Calculated properties

| Crystal | System | Functional | Remark | Result |
|---|---|---|---|---|
| Ti(cyclo[CCHCHCHCHCH]) adsorbed on Si/Ti-terminated C54-TiSi2(131) (axes a < b < c) | - | RPBE//rev-vdW-DF2 | the same calculation in rev-vdW-DF2 missed its lab check | E_form (ref. Ti(s), CH4(g), H2(g)) 6.74 eV |
| a-In–Ga–Zn–O with cation ratio In:Ga:Zn = 1:2:1 | Ga atom (with a share of the trapped electrons; neighbours O at 1.91, 1.92 and 1.95 Å; nearest metal In at 2.67 Å; 1.71 Å from the defect) at an O vacancy with one H 3.5 Å away (charge -1; as H on metal; the missing O was bonded to 1 In and 2 Ga; the metals nearest to the vacant site are In at 1.5 Å, Ga at 1.7 Å, In at 2.6 Å, Ga at 2.9 Å and Ga at 3.2 Å) | r²SCAN ΔSCF | not checked against measurements; a learned potential made the glass; metals trap two of the electrons, and in HSE06 such forms are almost never as stable as charge +1; without the cell's charged background, about 0.2 eV higher per unit of positive charge | XPS chemical shift ΔEb of the Ga 2p level relative to its mean in the defect-free film -0.74 eV |